Computed values

optB86b-vdW run on monolayer HfSe2 on a polar monolayer of α-In2Se3-type Al2Se3, 1×1 on 1×1 cells, the polar layer strained to fit, the polar layer's dipole away from HfSe2, which lies on its sixfold side (remark: not checked against measurements) finished: change in electrostatic potential from the vacuum below to the vacuum above = -1.816 V